First-principles data

Crystal, Symmetry, System, Theory, Ionization energy [eV]
ordered Ga₀.₅Al₀.₅N, R3m, "(112̄0) slab, 7.8 Å film", DFT-LDA, 5.82